First-principles data

crystal & space group & system & method & result \\
\hline
Mg3MnO4 & Pm-3m & - & PBEsol & max. atomic spin moment m_s 4.245 μB \\
NiZnSnO4 & Imma & - & r2SCAN & max. atomic spin moment m_s 1.670 μB \\
barium monoferrite (BaFe2S4) & - & (001)-plane biaxial strain: +0.8% & r2SCAN & max. atomic spin moment m_s 3.251 μB; strain-induced change in total energy 0.566 meV/atom; ⟨σ_∥⟩ (tension positive) 0.588 GPa; hole effective mass m_h* harmonically averaged over directions 1.763 m₀ \\
Ba2ZrMnO6 & Fm-3m & - & r2SCAN & max. atomic spin moment m_s 2.850 μB \\
Sr3PdCrO6 & C2/c & - & PBE+U & max. atomic spin moment m_s 3.660 μB \\
La2VGe6 & C2/m & - & PBE & max. atomic spin moment m_s 1.270 μB \\
ZnMnPO5 & C2/c & - & PBE+U & max. atomic spin moment m_s 3.890 μB \\
Cu5CoO4 & Aea2 & - & r2SCAN & max. atomic spin moment m_s 2.630 μB \\
TiClF & P63/mmc & - & HSE06 & max. atomic spin moment m_s 0.904 μB \\
La3CeO4 & Amm2 & P = 15 GPa & HSE06 & max. atomic spin moment m_s 0.812 μB \\
CrS2BiO8 & Aem2 & - & r2SCAN & max. atomic spin moment m_s 1.180 μB \\
ScLaBiFeO6 & R3 & (0001)-plane biaxial strain: +0.8% & PBE & max. atomic spin moment m_s 4.127 μB \\